3C-SiC, Mn in an interstitial position, q = +1, defect density 1×10²⁰ cm⁻³, without phonon-carrier scattering | r2SCAN + T-matrix and Boltzmann transport (remark: this method missed its lab check on dopants that give free carriers; the defect's scattering is probably a little low) | average rate of phonon scattering by defects at 2 THz from bond-stiffness changes alone: 0.041 ns⁻¹ | average rate of phonon scattering by defects at 3 THz from bond-stiffness changes alone: 0.24 ns⁻¹ | average rate of phonon scattering by defects at 4 THz from bond-stiffness changes alone: 0.91 ns⁻¹ | average rate of phonon scattering by defects at 6 THz from bond-stiffness changes alone: 6.7 ns⁻¹ | average rate of phonon scattering by defects at 8 THz from bond-stiffness changes alone: 76 ns⁻¹ | average rate of phonon scattering by defects at 12 THz from bond-stiffness changes alone: 120 ns⁻¹
silicon-rich a-SiN:H ([H] = 13 at.%, cell composition Si52N56H16), reaction Si-H + H2 → Si-H + H2 of one molecule with one Si-H bond, at one 1.5 Å bond picked for a low transition state, with the attacked Si bonded to 1 H, 1 N and 2 Si, and the leaving H to 1 Si | r2SCAN+rVV10 (remark: the glass is a bond-switching model; a higher saddle may lie on the way) | ZPE correction to the barrier measured from the separated reactants (free gas and empty glass): 0.07 eV